HSE06 gives V_Si near the interface of SiO2 on the polar faces of 4H-SiC (3.8 Å beneath the SiO2-covered (000-1) C face of 4H-SiC, interface 2, site coordinated to 4 C) (remark: one site in one model; the defect moves or rebonds away from this site; this method missed its lab check) a transition level above valence band of 4H-SiC (+2/+1) of 1.24 eV, a transition level below conduction band of 4H-SiC (+2/+1) of 1.90 eV, a transition level above valence band of amorphous SiO2 (+2/+1) of 3.64 eV, a transition level below conduction band of amorphous SiO2 (+2/+1) of 3.83 eV, a transition level above valence band of 4H-SiC (+1/0) of 1.98 eV and a transition level below conduction band of 4H-SiC (+1/0) of 1.15 eV.